formula & space group & functional & result \\
\hline
SnCd4S3Se2 & R3m & PBE0 & calculated bandgap energy 2.12 eV \\
Ta2WSi3C6 & P3m1 & hybrid DFT (HSE06) & average DOS within approximately ±0.4 eV of the Fermi level 0.175 states/eV per atom \\